Computed values

La$_2$O$_2$Te (lanthanum oxytelluride) (I4/mmm, No. 139) by r2SCANh → net spin moment 0.00 Bohr magnetons per atom
NbGaSi (I4$_1$/amd, No. 141) by r2SCAN+D4 → formation energy per atom -0.51 eV/atom
Cu9Sc5Se12 (P2) by r2SCAN+rVV10 → formation energy per atom -1.00 eV/atom
Cu$_2$ZnTiSe$_4$ (P$\bar{4}$2m, No. 111) by DFT-r2SCAN → net spin moment 0.00 Bohr magnetons per atom
BPSe$_4$ (I222, No. 23) by DFT-HSE06 → calculated electronic band gap 1.82 eV
La$_2$Ni$_2$I (C2/m, No. 12) by DFT-r2SCAN → formation energy per atom -0.78 eV/atom
KBiTe2 (R-3m), carriers: electrons, per-atom: 0.05 by DFT-r2SCAN → superconducting critical temperature T$_c$ with 0.05 added electrons per atom in r2SCAN 0.1 K, superconducting critical temperature T$_c$ at an electron doping of 0.05 per atom (anisotropic theory, r2SCAN) 0.2 K, electron-phonon coupling strength calculated with r2SCAN for 0.05 added electrons per atom 0.39, Allen-Dynes logarithmic average frequency ω$_{ln}$ for n-type doping of 0.05 carriers per atom, calculated with r2SCAN 4.6 meV
zircon-type LuVO4 (I41/amd) by r2SCAN+U → G 58 GPa, Young's modulus E 155 GPa
V2MoSi (P42/mmc), (221) surface by DFT-r2SCAN → E$_{vac}$ − E$_F$ 4.10 eV
Lu$_2$MoO$_6$ (110) (C2/c, No. 15) by r2SCAN+U → surface energy 0.86 J/m²
Mg$_5$Ga$_3$ (I4/mcm, No. 140) by DFT-r2SCAN → volume per atom 19.7 Å³ per atom
OsTc$_3$N$_2$ (P3m1, No. 156) by DFT-r2SCAN → calculated electronic band gap 0.00 eV